We ran rev-vdW-DF2//r2SCAN+rVV10 on the reaction MoF6 → MoF5* + F* on pristine amorphous HfO₂ (cell footprint 1.19 nm²) (remark: not checked against measurements; one patch of a glass that a learned potential made) and found that its reaction energy before product desorption, relative to the separated reactants, with the surface annealed is -3.02 eV.
We ran transition-state theory on optB88-vdW//r2SCAN+rVV10 on the reaction MoCl5 → MoCl4* + Cl* at a full inhibitor layer of phenylphosphonic acid (bound by PhPO3H2 → PC6H6O3* + ½ H2; 4.5 per nm²), less one molecule per cell, on pristine TiN(100) (surface cell area 1.78 nm², p = 10 Pa) (remark: not checked against measurements; a product has no bond to the surface, and might desorb; each molecule is taken to wait as the bound ion; from a constrained structure, not a true saddle; the top may be a constrained point on the way into the layer; with estimated vibrations) and found that its log10 of the back-reaction rate constant in s⁻¹ at 400 °C is 6.3.
When MoO2Br2 adsorbed on a full inhibitor layer of aniline (bound by aniline → C6H6N* + ½ H2; 2.7 per nm²) on clean tungsten (110) surface (cell footprint 1.48 nm²) is calculated with rev-vdW-DF2//r2SCAN+rVV10 (remark: not checked against measurements), the molecular adsorption energy (negative if bound) is -1.49 eV.
When bis(ethylcyclopentadienyl)ruthenium adsorbed on a full inhibitor layer of (dimethylamino)dimethyl(octyl)silane (bound by SiMe2(nOct)(NMe2) → SiC12H28N* + ½ H2; 1.9 per nm²), less one molecule per cell, on clean ruthenium (0001) surface (cell footprint 1.57 nm²) is calculated with transition-state theory on rev-vdW-DF2//r2SCAN+rVV10 (remark: not checked against measurements; the reference layer relaxed to a lower form; with estimated vibrations), the activation energy of non-dissociative desorption at 250 °C (Arrhenius) is 1.05 eV, the common logarithm of k_des in s⁻¹ for the molecularly adsorbed species leaving intact at 150 °C is 5.7, the common logarithm of k_des in s⁻¹ for the molecularly adsorbed species leaving intact at 250 °C is 8.1 and the common logarithm of k_des in s⁻¹ for the molecularly adsorbed species leaving intact at 350 °C is 9.7.
When the reaction O-H* + Ru(EtCp)(NC4H4) → O-Ru(EtCp)* + pyrrole (Ru(EtCp)(NC4H4) = (ethylcyclopentadienyl)(pyrrolyl)ruthenium) at a full inhibitor layer of (dimethylamino)trimethylsilane (bound by SiMe3(NMe2) + H* → SiC3H9* + C2H7N; 2.8 per nm²) on a-SiO₂ with an OH site density of 4.1 sites/nm² (cell footprint 1.45 nm²) is calculated with rev-vdW-DF2//r2SCAN+rVV10 (remark: not checked against measurements; one patch of a glass that a learned potential made; the slab has a lower form), the ΔE‡ relative to the separated reactants is 0.24 eV, the ETS − EIS, with the adsorbed state as initial state (IS) is 0.78 eV, the change in transition-state energy due to the inhibitor (inhibited − uninhibited, most favorable site on each) is 0.66 eV and the ΔE, separated reactants → separated products is 1.23 eV.
When the reaction Ru(EtCp)2 → Ru(EtCp)* + EtCp* (Ru(EtCp)2 = bis(ethylcyclopentadienyl)ruthenium) at a full inhibitor layer of butylsilane (bound by SiH3(nBu) → SiC4H11* + ½ H2; 6.1 per nm²), less one molecule per cell, on clean copper (111) surface (cell footprint 1.48 nm²) is calculated with optB88-vdW//r2SCAN+rVV10 (remark: not checked against measurements; a surface atom is drawn up, over an unknown barrier; from a constrained structure, not a true saddle; its electronic state is in doubt), the ΔE‡ relative to the separated reactants is 4.00 eV and the ETS − EIS, with the adsorbed state as initial state (IS) is 5.13 eV.